Computed values

According to LDA, orthorhombic ordered Hf0.5Zr0.5O2 in Pmmn (remark: doubtful: it includes the strain energy of another functional's geometry) has a formation energy of -3.84 eV/atom.

At the MACE-MPA-0 (machine-learned potential) level, rhombohedral ordered In0.5Ga1.5O3 in R32 shows a formation energy of -1.90 eV/atom.

According to GGA-PBEsol, tetragonal YSc2InN4 in I-4m2 has a formation energy of -1.39 eV/atom.

According to GGA-PBE, Sr2ZrTiO6 in I4/m has a formation energy of -3.23 eV/atom.

At the LDA level, CsTlIBr in P4/mmm shows a formation energy of -1.40 eV/atom.

At the GGA-PBEsol level, hexagonal ordered Ta0.4Nb0.6N in P-6m2 shows a formation energy of -1.37 eV/atom.

At the LDA level, rhombohedral Pt3NiTe4 in R3m shows a formation energy of -0.16 eV/atom.

According to WC, delta′-niobium mononitride in P6_3/mmc (starting from the P63/mmc structure) (remark: doubtful: it includes the strain energy of another functional's geometry) has a formation energy of -1.53 eV/atom. Measurements on NbN (phase not stated) find a formation enthalpy of -56.2 kcal/mol (298 K).

According to GGA-PBEsol, rhombohedral ordered Mg0.5Zn0.5SnO3 in R3 has a formation energy of -1.87 eV/atom.

According to LDA, CaMg14W in P-6m2 has a formation energy of 0.17 eV/atom.

According to SevenNet-0+D3(BJ) (machine-learned potential), orthorhombic LaPb2NbO6 in Pmm2 has a formation energy of -2.22 eV/atom.

According to PET-MAD-S 1.6 (machine-learned potential), tetragonal Zr2Ge2PF in P4mm has a formation energy of -1.26 eV/atom.

At the GGA-PBE level, tetragonal SrPbTi2O6 in P4mm shows a formation energy of -2.73 eV/atom.

At the LDA level, tetragonal scandium(III) oxide in P4_2/mcm shows a formation energy of -3.51 eV/atom. When Sc2O3 (Ia-3) is measured, the formation enthalpy is -1910.6 kJ/mol.

At the PET-OMAD-S (machine-learned potential) level, orthorhombic TiWCu6 in Pmm2 shows a formation energy of 0.12 eV/atom.

According to r²SCAN, Zn3Se2S in Cmc21 has a formation energy of -0.88 eV/atom.